Relaxed structures from a DFT study of O on P's site next to Si on In's site in InP (F-43m)

They can include metastable forms and reference structures, such as a clean host or a free molecule. Learned potentials proposed many of the starting structures, and made any amorphous part.

A periodic cell (In127OP127Si), relaxed in DD-r2SCAN (10.3% exact exchange):
256
Lattice="-11.784 11.784 11.784 11.784 -11.784 11.784 11.784 11.784 -11.784" pbc="T T T"
O 10.601 12.131 -10.601
In 9.065 11.682 -9.066
P 7.54 13.215 -7.54
P 10.361 10.281 -7.399
In 6.002 11.795 -6.002
In 8.848 8.829 -5.92
In 14.718 8.839 -5.904
P 13.236 10.328 -4.456
P 4.49 13.24 -4.49
P 7.337 4.4 -4.397
P 13.269 4.414 -4.412
P 4.413 7.35 -4.413
P 10.309 7.354 -4.432
P 7.384 10.308 -4.449
P 4.419 19.14 -4.419
In 5.899 8.838 -2.966
In 11.781 8.842 -2.967
In 2.992 11.79 -2.992
In 8.853 11.781 -2.967
In 5.914 14.718 -2.971
In 2.965 17.634 -2.965
In 5.847 2.937 -2.914
In 11.792 2.945 -2.934
In 2.93 5.883 -2.93
In 8.827 5.885 -2.947
In 14.747 5.885 -2.941
In 17.809 2.935 -2.811
P 7.35 1.478 -1.454
P 13.269 1.474 -1.459
P 10.309 4.421 -1.471
P 16.229 4.423 -1.457
P 7.337 7.343 -1.474
P 1.49 7.418 -1.49
P 13.258 7.369 -1.486
P 4.442 10.324 -1.489
P 10.303 10.299 -1.48
P 1.499 13.243 -1.5
P 7.383 13.254 -1.485
P 4.437 16.177 -1.483
P 1.484 19.085 -1.485
P 4.33 4.359 -1.434
P 1.192 1.24 -1.192
P 19.368 1.573 -1.241
In 5.88 -0.005 0.013
In 11.791 -0.001 0.012
In 17.739 0.042 -0.012
In 14.75 2.949 0.011
In 8.832 2.953 0.009
In 0.025 5.95 -0.026
In 5.841 5.866 0.001
In 11.788 5.897 -0.005
In 8.824 8.822 -0.007
In 2.961 8.869 -0.003
In 0.009 11.79 -0.009
In 5.912 11.787 -0.006
In 11.772 11.783 -0.008
In 2.961 14.708 -0.007
In 0.004 17.624 -0.005
In 5.892 17.668 -0.004
In 2.95 20.58 -0.045
In 2.821 2.882 0.056
Si -0.131 23.315 0.131
P 1.388 22.092 1.327
P 4.387 1.46 1.472
P 10.309 1.475 1.476
P 16.233 1.475 1.474
P 1.41 4.437 1.477
P 7.348 4.424 1.475
P 13.264 4.425 1.47
P -1.476 7.387 1.476
P 4.405 7.373 1.478
P 10.306 7.361 1.472
P 1.486 10.332 1.481
P 7.368 10.306 1.475
P 13.243 10.315 1.473
P 4.438 13.25 1.478
P -1.478 13.251 1.477
P 1.483 16.169 1.476
P -1.469 19.093 1.468
P 4.403 19.138 1.471
In -0.429 2.985 2.581
In 5.86 -2.936 2.945
In 2.814 0.047 2.896
In 8.833 -0.004 2.942
In 14.751 -0.003 2.931
In 5.866 2.947 2.935
In 11.789 2.952 2.942
In 17.734 2.954 2.924
In 2.911 5.893 2.938
In 14.748 5.889 2.944
In 11.782 8.831 2.947
In -0.004 8.858 2.942
In -2.95 17.636 2.95
In 0.013 20.579 2.908
In 11.79 -2.962 2.96
In 8.827 5.898 2.952
In -2.985 5.96 2.984
In 5.891 8.839 2.956
In -2.966 11.793 2.966
In 2.969 11.787 2.969
In 8.841 11.779 2.95
In 0.011 14.706 2.964
In 5.909 14.719 2.958
In 2.957 17.64 2.95
P 1.241 1.573 4.2
P 7.344 -4.411 4.421
P 13.257 -4.441 4.447
P 10.308 -1.478 4.416
P 16.233 -1.476 4.4
P 4.329 -1.446 4.356
P 7.343 1.467 4.401
P 13.269 1.47 4.4
P 4.388 4.419 4.401
P 10.306 4.419 4.416
P 16.232 4.406 4.405
P -1.488 4.479 4.408
P -4.446 7.43 4.446
P 1.474 7.392 4.42
P 7.363 7.373 4.44
P 13.261 7.357 4.42
P -1.47 10.332 4.428
P 10.309 10.302 4.428
P 7.383 13.251 4.44
P -1.476 16.176 4.432
P 4.438 16.188 4.435
P -4.415 19.125 4.415
P 1.482 19.13 4.4
P 4.453 10.327 4.455
P -4.457 13.248 4.457
P 1.506 13.261 4.454
In 0.011 0.042 5.829
In 5.831 0.005 5.849
In 2.81 2.935 5.758
In -2.925 2.954 5.834
In 5.9 -5.9 5.913
In 11.783 -5.918 5.943
In 8.828 -2.945 5.893
In 14.749 -2.946 5.884
In 11.79 0.003 5.872
In 8.826 2.935 5.874
In 14.755 2.934 5.869
In -5.885 5.895 5.885
In -0.007 5.917 5.881
In 5.871 5.884 5.884
In 11.788 5.884 5.892
In 8.839 8.848 5.924
In -2.949 8.874 5.91
In 2.954 8.851 5.898
In 0.011 11.791 5.909
In 11.771 11.779 5.904
In -2.963 14.717 5.914
In 2.999 14.717 5.946
In -5.899 17.663 5.898
In 0.004 17.661 5.887
In -5.952 11.795 5.952
In 5.935 11.789 5.953
P 7.329 -1.456 7.331
P 13.273 -1.46 7.342
P -1.474 1.475 7.335
P 4.331 1.494 7.281
P 10.305 1.466 7.346
P -4.406 4.406 7.336
P 1.457 4.423 7.339
P 7.348 4.404 7.346
P 13.266 4.393 7.346
P 7.382 -7.365 7.395
P 4.413 -4.412 7.358
P 10.305 -4.411 7.379
P -1.475 7.389 7.37
P 4.425 7.372 7.37
P 10.312 7.354 7.381
P -4.431 10.334 7.387
P 1.49 10.324 7.383
P 13.25 10.299 7.367
P 10.312 13.244 7.397
P -1.472 13.257 7.383
P 13.218 -7.425 7.454
P 7.428 10.338 7.455
P -7.463 13.231 7.463
P 4.503 13.278 7.452
In 5.885 -2.933 8.83
In 11.786 -2.915 8.822
In 2.927 0.008 8.81
In 8.814 0.003 8.814
In -0.011 2.949 8.818
In 5.838 2.933 8.785
In 11.791 2.924 8.822
In -2.944 5.889 8.819
In 2.94 5.885 8.821
In 8.833 5.856 8.827
In -5.892 8.832 8.834
In 0.006 8.849 8.847
In 5.904 8.839 8.85
In 11.829 8.796 8.834
In 8.846 -5.891 8.873
In -2.951 11.794 8.862
In 2.974 11.792 8.857
In 11.727 -8.902 8.963
In -8.962 11.75 8.961
In 8.888 11.831 8.97
P 7.363 -4.392 10.31
P 4.401 -1.46 10.294
P 10.303 -1.452 10.297
P 1.459 1.474 10.299
P 7.329 1.477 10.277
P -1.47 4.425 10.304
P 4.412 4.414 10.298
P 10.308 4.385 10.3
P 7.383 7.346 10.301
P -4.42 7.357 10.306
P 1.486 7.369 10.309
P -7.368 10.299 10.318
P -1.473 10.315 10.325
P 4.456 10.328 10.332
P 10.307 -7.347 10.374
P 10.456 10.308 10.395
In 5.902 -5.867 11.791
In 2.936 -2.935 11.778
In 8.842 -2.925 11.788
In 5.875 0.007 11.773
In 2.933 2.945 11.776
In 8.82 2.922 11.773
In -2.942 2.952 11.778
In 0.004 5.897 11.78
In 5.896 5.877 11.779
In -2.948 8.831 11.786
In 2.967 8.842 11.786
In 8.876 8.795 11.771
In 9.203 -8.799 12.212
P 7.398 10.281 13.207
P 7.376 -7.305 13.272
P 4.414 -4.395 13.258
P 7.355 -1.452 13.253
P -1.477 1.475 13.258
P 4.401 1.473 13.256
P -4.417 4.419 13.262
P 1.47 4.421 13.259
P 7.352 4.392 13.26
P -1.472 7.361 13.262
P 4.431 7.354 13.259
P -4.428 10.302 13.259
P 1.48 10.299 13.265
In 5.874 -2.909 14.732
In 2.921 0.01 14.734
In 5.869 2.933 14.746
In -0.009 2.953 14.735
In -2.952 5.898 14.741
In 2.947 5.885 14.741
In 5.919 8.829 14.72
P 4.397 -1.45 16.215
P 1.454 1.478 16.218
P -1.476 4.424 16.219
P 4.396 4.4 16.231
In 2.95 -2.952 17.676
In -2.936 2.947 17.702
In 2.914 2.937 17.721

A periodic cell (In127OP127Si, charge +2), relaxed in r2SCAN:
256
Lattice="-11.8135 11.8135 11.8135 11.8135 -11.8135 11.8135 11.8135 11.8135 -11.8135" pbc="T T T"
Si 11.635 11.73 -11.636
O 10.608 12.454 -10.608
In 9.092 11.738 -9.093
P 7.559 13.25 -7.559
P 10.389 10.336 -7.419
In 6.004 11.815 -6.005
In 8.865 8.864 -5.934
In 14.757 8.854 -5.919
In 11.801 11.801 -5.873
In 8.856 14.727 -5.916
In 5.909 17.711 -5.909
P 7.4 10.337 -4.453
P 4.497 13.274 -4.497
P 7.393 16.226 -4.451
P 7.362 4.417 -4.418
P 4.423 7.367 -4.423
P 10.333 7.386 -4.448
P 16.238 7.385 -4.438
P 13.291 10.327 -4.428
P 4.432 19.187 -4.432
In 11.811 2.957 -2.955
In 8.851 5.905 -2.963
In 14.759 5.911 -2.962
In 5.911 8.856 -2.97
In 11.805 8.851 -2.953
In 2.996 11.816 -2.996
In 5.915 14.754 -2.967
In 2.963 17.697 -2.964
In 5.879 2.941 -2.938
In 2.944 5.888 -2.945
In 8.859 11.802 -2.946
P 7.38 1.479 -1.473
P 13.286 1.477 -1.474
P 10.334 4.435 -1.483
P 16.242 4.433 -1.476
P 1.481 7.395 -1.482
P 7.362 7.363 -1.482
P 13.287 7.38 -1.478
P 4.444 10.34 -1.492
P 10.33 10.324 -1.474
P 1.502 13.276 -1.503
P 7.387 13.288 -1.48
P 4.438 16.229 -1.485
P 1.477 19.162 -1.478
P 4.36 4.371 -1.449
P 1.205 1.278 -1.205
In 11.813 -0.002 0.01
In 17.686 -0.013 0.013
In 2.887 2.858 0.022
In 8.863 2.956 -0.002
In 14.755 2.957 -0.001
In 5.879 5.874 -0.006
In 11.809 5.905 -0.001
In -0.014 5.978 0.013
In 8.847 8.841 -0.003
In 2.96 8.879 -0.008
In 14.754 8.866 -0.003
In 0.01 11.821 -0.01
In 5.913 11.811 -0.002
In 11.803 11.811 0
In 2.96 14.751 -0.008
In 8.851 14.772 0.002
In 0.001 17.683 -0.001
In 5.888 17.729 -0.004
In 2.918 20.682 -0.035
P 1.332 22.234 1.342
P 1.486 4.466 1.447
P 4.435 1.465 1.476
P 10.338 1.483 1.48
P 16.235 1.476 1.476
P 7.38 4.43 1.475
P 13.287 4.432 1.479
P -1.478 7.439 1.478
P 4.441 7.398 1.465
P 10.333 7.378 1.476
P 7.388 10.334 1.474
P 13.282 10.337 1.478
P 1.491 10.351 1.476
P -1.48 13.28 1.48
P 4.439 13.285 1.476
P 1.481 16.22 1.475
P -1.474 19.165 1.474
P 4.391 19.219 1.466
In 17.747 -2.95 2.949
In 2.914 -0.006 2.879
In 8.864 -0.004 2.946
In -2.944 5.976 2.943
In 8.867 11.81 2.95
In 2.957 17.701 2.942
In 0.011 20.649 2.919
In 14.76 -0.011 2.954
In 17.729 2.914 2.958
In 5.913 2.956 2.954
In 11.811 2.959 2.962
In 2.988 5.95 2.966
In 8.86 5.907 2.957
In 14.768 5.895 2.958
In 0.013 8.9 2.966
In 5.921 8.866 2.961
In 11.814 8.85 2.951
In -2.971 11.824 2.971
In 2.973 11.817 2.965
In -0.002 14.753 2.956
In 5.912 14.761 2.953
In -2.957 17.694 2.956
In 0.253 3.211 3.211
P 4.379 -1.474 4.385
P 10.339 -1.479 4.425
P 16.267 -1.476 4.414
P 7.38 1.471 4.421
P 13.293 1.475 4.426
P 4.432 4.434 4.428
P 10.337 4.44 4.442
P 16.264 4.413 4.42
P -1.512 4.468 4.448
P -4.438 7.395 4.437
P 1.48 7.399 4.432
P 7.391 7.387 4.44
P 13.293 7.378 4.436
P -1.482 10.35 4.44
P 4.453 10.34 4.448
P 10.337 10.328 4.429
P 1.48 13.283 4.434
P 7.392 13.285 4.433
P -1.482 16.225 4.435
P 4.434 16.237 4.428
P -4.425 19.187 4.424
P 1.482 19.192 4.404
P 13.295 -4.45 4.451
P 1.493 1.442 4.45
P -4.465 13.28 4.464
In 14.783 -2.957 5.903
In 8.852 -2.947 5.892
In 5.882 -0.005 5.872
In 11.816 -0.003 5.9
In 8.861 2.948 5.901
In 14.78 2.941 5.898
In 2.985 2.966 5.936
In 5.915 5.911 5.913
In 11.817 5.915 5.925
In 0.014 5.951 5.941
In -2.962 8.879 5.913
In 2.967 8.872 5.918
In 8.872 8.859 5.92
In 14.769 8.854 5.911
In 0 11.82 5.917
In 5.942 11.809 5.931
In 11.815 11.804 5.892
In -2.968 14.758 5.919
In 2.95 14.767 5.901
In -5.91 17.713 5.91
In -0.006 17.718 5.892
In -5.959 11.818 5.959
P 7.385 -7.379 7.381
P 10.348 -4.415 7.372
P 7.365 -1.473 7.36
P 13.306 -1.474 7.369
P -1.476 1.476 7.392
P 4.434 1.464 7.388
P 10.337 1.472 7.374
P 1.476 4.433 7.385
P 7.385 4.424 7.379
P 13.298 4.415 7.375
P -1.491 7.398 7.395
P 4.438 7.385 7.389
P 10.347 7.405 7.422
P -4.442 10.344 7.396
P 1.476 10.336 7.388
P 7.428 10.339 7.434
P 13.279 10.334 7.389
P -1.48 13.29 7.391
P 4.426 13.278 7.379
P 10.337 13.279 7.378
P 1.475 16.246 7.376
P 13.262 -7.443 7.453
P -7.471 13.266 7.471
In 8.847 -5.864 8.826
In 5.895 -2.942 8.846
In 8.848 0.003 8.84
In 5.877 14.78 8.828
In 11.822 -2.934 8.853
In 2.945 -0.002 8.867
In 11.822 2.937 8.853
In 0 2.957 8.872
In 5.912 2.954 8.863
In -2.958 5.895 8.859
In 2.962 5.911 8.868
In 8.871 5.887 8.856
In -5.911 8.854 8.858
In 0.003 8.866 8.872
In 5.918 8.854 8.869
In 11.848 8.868 8.895
In -2.953 11.814 8.868
In 2.946 11.811 8.868
In 8.934 11.807 8.899
In -8.969 11.781 8.968
P 10.366 -7.347 10.327
P 7.381 -4.414 10.333
P 4.425 -1.477 10.337
P 10.337 -1.462 10.322
P 1.474 1.477 10.34
P 7.38 1.47 10.333
P -1.479 4.432 10.34
P 4.438 4.433 10.338
P 10.339 4.406 10.332
P -4.436 7.378 10.334
P 1.477 7.38 10.339
P 7.409 7.379 10.331
P -7.39 10.334 10.348
P -1.478 10.337 10.344
P 4.428 10.327 10.335
P 7.363 13.255 10.32
P 10.471 10.42 10.481
In 8.602 -8.602 11.56
In 5.872 -5.863 11.799
In 8.847 -2.914 11.8
In 5.896 0.006 11.813
In 8.857 2.939 11.815
In 2.954 2.957 11.816
In 0.001 5.905 11.818
In 5.921 5.905 11.819
In 8.895 8.835 11.802
In -2.951 8.85 11.813
In 2.953 8.851 11.822
In -5.893 11.804 11.811
P 7.418 10.336 13.237
P 7.365 -7.346 13.325
P 4.418 -4.416 13.304
P 7.373 -1.464 13.295
P -1.48 1.482 13.289
P 4.423 1.477 13.293
P -4.442 4.44 13.289
P 1.482 4.435 13.293
P 7.378 4.412 13.295
P -1.476 7.378 13.294
P 4.447 7.386 13.293
P -4.429 10.328 13.29
P 1.474 10.324 13.296
In 5.9 -2.935 14.775
In 2.945 0.001 14.766
In 5.894 2.945 14.781
In 0.001 2.956 14.764
In -2.957 5.907 14.766
In 2.963 5.905 14.775
In 0.003 8.841 14.78
In -5.921 8.859 14.755
P 1.473 1.479 16.246
P -1.475 4.43 16.246
P -4.441 7.387 16.236
P 4.417 -1.469 16.256
P 4.417 4.417 16.265
In 2.938 2.941 17.747
In -2.954 2.956 17.714
In -5.913 5.911 17.711
In 0.006 5.874 17.748
In -0.023 2.858 20.739

A periodic cell (In127OP127Si), relaxed in r2SCAN:
256
Lattice="-11.8135 11.8135 11.8135 11.8135 -11.8135 11.8135 11.8135 11.8135 -11.8135" pbc="T T T"
O 10.634 12.184 -10.634
In 9.089 11.722 -9.089
P 7.555 13.25 -7.556
P 10.386 10.312 -7.419
In 6.015 11.825 -6.015
In 8.87 8.854 -5.936
In 14.755 8.862 -5.919
P 7.402 10.334 -4.46
P 13.27 10.354 -4.466
P 4.499 13.273 -4.5
P 7.356 4.411 -4.408
P 13.302 4.426 -4.424
P 4.424 7.368 -4.424
P 10.334 7.375 -4.444
P 4.43 19.188 -4.43
In 8.849 5.901 -2.955
In 5.914 8.86 -2.973
In 11.811 8.864 -2.974
In 2.999 11.819 -2.999
In 8.875 11.811 -2.974
In 5.928 14.755 -2.978
In 2.972 17.679 -2.972
In 5.862 2.945 -2.922
In 11.821 2.953 -2.942
In 2.937 5.897 -2.937
In 14.783 5.9 -2.948
In 17.852 2.942 -2.82
P 7.369 1.482 -1.458
P 13.302 1.478 -1.463
P 10.335 4.432 -1.475
P 16.269 4.433 -1.461
P 1.492 7.434 -1.493
P 7.355 7.361 -1.477
P 13.291 7.388 -1.49
P 4.452 10.349 -1.493
P 10.329 10.324 -1.483
P 1.502 13.276 -1.503
P 7.401 13.287 -1.489
P 4.448 16.218 -1.486
P 1.488 19.134 -1.488
P 4.341 4.37 -1.438
P 1.197 1.242 -1.198
P 19.413 1.576 -1.248
In 5.896 -0.005 0.012
In 11.821 -0.001 0.012
In 17.782 0.042 -0.013
In 8.855 2.961 0.008
In 14.786 2.956 0.01
In 5.855 5.88 0.001
In 11.817 5.912 -0.005
In 0.024 5.961 -0.025
In 8.845 8.844 -0.007
In 2.968 8.89 -0.003
In 0.009 11.819 -0.009
In 5.926 11.816 -0.006
In 11.802 11.813 -0.007
In 2.968 14.745 -0.007
In 0.004 17.669 -0.005
In 5.906 17.713 -0.004
In 2.956 20.633 -0.045
In 2.828 2.889 0.056
Si -0.128 23.379 0.127
P 1.39 22.151 1.329
P 4.399 1.463 1.476
P 10.335 1.479 1.48
P 16.273 1.479 1.478
P 1.411 4.443 1.482
P 7.367 4.435 1.479
P 13.297 4.436 1.474
P -1.48 7.403 1.48
P 4.415 7.39 1.482
P 10.331 7.379 1.475
P 7.386 10.331 1.479
P 13.277 10.34 1.476
P 1.49 10.357 1.484
P -1.482 13.284 1.481
P 4.448 13.283 1.482
P 1.487 16.21 1.48
P -1.473 19.142 1.472
P 4.413 19.187 1.475
In -0.429 2.981 2.591
In 2.821 0.047 2.903
In 8.856 -0.004 2.95
In 14.787 -0.002 2.938
In 5.881 2.954 2.943
In 11.818 2.959 2.949
In 17.777 2.962 2.933
In 2.917 5.905 2.945
In -0.004 8.879 2.949
In 0.012 20.634 2.914
In 11.82 -2.969 2.968
In 5.874 -2.943 2.952
In 8.849 5.913 2.959
In 14.785 5.904 2.951
In -2.992 5.971 2.991
In 5.905 8.86 2.963
In 11.811 8.853 2.955
In -2.973 11.822 2.973
In 2.976 11.816 2.976
In 8.863 11.809 2.957
In 0.01 14.743 2.971
In 5.923 14.756 2.965
In -2.958 17.681 2.957
In 2.963 17.686 2.957
P 1.248 1.576 4.214
P 7.362 -4.422 4.432
P 10.334 -1.482 4.427
P 16.273 -1.479 4.411
P 4.34 -1.45 4.367
P 7.362 1.471 4.412
P 13.302 1.474 4.412
P 4.4 4.43 4.413
P 10.332 4.43 4.428
P 16.271 4.418 4.417
P -1.491 4.486 4.418
P 1.477 7.409 4.431
P 13.294 7.376 4.43
P 10.334 10.328 4.438
P -1.473 10.357 4.439
P -1.48 16.217 4.443
P 4.448 16.229 4.446
P -4.426 19.174 4.426
P 1.485 19.18 4.411
P 13.29 -4.452 4.458
P -4.457 7.446 4.456
P 7.381 7.392 4.451
P 4.464 10.353 4.466
P -4.468 13.281 4.468
P 1.509 13.294 4.465
P 7.401 13.284 4.451
In 0.012 0.042 5.845
In 2.82 2.942 5.775
In 5.914 -5.914 5.927
In 8.85 -2.953 5.908
In 14.786 -2.954 5.899
In 5.846 0.004 5.864
In 11.819 0.003 5.887
In 8.848 2.942 5.89
In 14.791 2.942 5.885
In -2.933 2.962 5.85
In -5.9 5.909 5.9
In -0.008 5.93 5.896
In 5.886 5.899 5.899
In 11.817 5.899 5.907
In -2.956 8.895 5.924
In 2.961 8.872 5.913
In 8.861 8.87 5.938
In 0.01 11.82 5.923
In 11.801 11.809 5.917
In -2.97 14.754 5.929
In -5.913 17.708 5.913
In 0.004 17.706 5.901
In 11.812 -5.933 5.957
In -5.967 11.824 5.966
In 5.949 11.818 5.967
In 3.005 14.754 5.959
P 7.347 -1.461 7.349
P 4.344 1.497 7.301
P 7.401 -7.383 7.413
P 4.424 -4.423 7.377
P 10.331 -4.423 7.398
P 13.306 -1.465 7.361
P -1.478 1.479 7.354
P 10.331 1.469 7.365
P -4.418 4.418 7.356
P 1.461 4.433 7.358
P 7.367 4.416 7.365
P 13.299 4.405 7.365
P -1.478 7.406 7.388
P 4.436 7.39 7.389
P 10.338 7.373 7.4
P 1.493 10.349 7.401
P 13.284 10.325 7.385
P -4.442 10.359 7.405
P -1.476 13.29 7.4
P 10.338 13.277 7.414
P 13.251 -7.444 7.472
P 7.446 10.364 7.473
P -7.481 13.265 7.48
P 4.513 13.311 7.47
In 11.816 -2.923 8.845
In 2.935 0.007 8.833
In 8.837 0.003 8.837
In 5.854 2.94 8.808
In 11.82 2.931 8.845
In -0.011 2.956 8.841
In -2.952 5.904 8.842
In 2.948 5.9 8.843
In 8.856 5.872 8.85
In 8.868 -5.908 8.896
In 5.901 -2.942 8.852
In 11.859 8.82 8.857
In -5.907 8.854 8.855
In 0.006 8.87 8.869
In 5.918 8.862 8.871
In -2.958 11.824 8.884
In 2.98 11.821 8.878
In 11.757 -8.925 8.985
In -8.983 11.78 8.982
In 8.91 11.86 8.992
P 7.382 -4.404 10.336
P 4.413 -1.465 10.32
P 10.329 -1.456 10.323
P 1.463 1.478 10.325
P 7.349 1.48 10.304
P -1.474 4.436 10.33
P 4.424 4.426 10.325
P 10.333 4.397 10.326
P -4.431 7.376 10.333
P 1.489 7.388 10.335
P 7.403 7.367 10.328
P -7.385 10.325 10.343
P 10.331 -7.371 10.402
P -1.477 10.34 10.35
P 10.485 10.338 10.423
P 4.466 10.354 10.357
In 5.918 -5.884 11.821
In 2.944 -2.943 11.807
In 8.864 -2.934 11.817
In 5.89 0.006 11.803
In 8.842 2.93 11.803
In -2.95 2.959 11.808
In 2.942 2.953 11.806
In 0.004 5.912 11.81
In 5.912 5.893 11.809
In 8.899 8.82 11.801
In -2.955 8.853 11.816
In 2.974 8.864 11.816
In 9.223 -8.833 12.242
P 7.419 10.312 13.24
P 7.395 -7.327 13.304
P 4.426 -4.407 13.291
P 7.374 -1.456 13.287
P -1.48 1.479 13.291
P 4.413 1.476 13.289
P -4.428 4.43 13.295
P 1.475 4.432 13.292
P 7.37 4.403 13.293
P -1.476 7.38 13.295
P 4.444 7.375 13.292
P -4.439 10.328 13.292
P 1.483 10.325 13.298
In 5.889 -2.918 14.769
In 2.929 0.01 14.771
In 5.884 2.94 14.783
In -0.009 2.961 14.772
In -2.96 5.913 14.777
In 2.955 5.901 14.778
In 5.936 8.854 14.757
P 4.408 -1.455 16.255
P 1.458 1.482 16.258
P -1.479 4.435 16.259
P 4.408 4.411 16.271
In 2.958 -2.959 17.72
In -2.943 2.954 17.745
In 2.922 2.945 17.764
